Simulation summary

| Compound | Symmetry | System | Theory | Remark | Result | expt. |
|---|---|---|---|---|---|---|
| CuAu2Te4 | #12 | - | PBEsol | - | elastic Debye temperature 174.9 K | - |
| huanzalaite (magnesium tungstate) | - | Au_Mg, 1-in-4 replacement | AM05 | doubtful: the moment doesn't fit the electron count, so bands are partly filled on this k-mesh | calculated widest gap near the Fermi level 1.447 eV; calculated gap between filled and empty levels 0.000 eV | undoped MgWO4 (wolframite, P2/c): band gap = 4.06 eV (direct, optical absorption) |
| NbTa5W3 | #44 | - | vdW-DF-cx | - | density of states within about 0.4 eV of the Fermi level 0.961 states/eV per atom | - |
| lanthanum indate | #11 | neutral V_La, 30-site supercell | r2SCAN | - | calculated widest gap near the Fermi level 2.045 eV; calculated gap between filled and empty levels 0.514 eV | - |
| MgInAl | #107 | neutral Al_Mg, pure-element reservoirs, 27-atom supercell | OFR2 | doubtful: it includes the strain energy of another functional's geometry | formation energy 0.39 eV | - |
| Ge2Sb4S3Te5 | #8 | In_Ge (site 2 of 2), 1-in-6 replacement | mBEEF | doubtful: it includes the strain energy of another functional's geometry | substitution energy -0.42 eV | - |
| Ca4IrCu | C2/c | - | r2SCAN+D3(BJ)-ATM+SOC | - | density of states within about 0.4 eV of the Fermi level 0.509 states/eV per atom | - |
| SrAg3Ga9 | P-1 | neutral Ga vacancy (site 4 of 5), 26-atom cell | PBEsol | doubtful: a label or description may not fit the structure that was computed | density of states within about 0.4 eV of the Fermi level 0.327 states/eV per atom | - |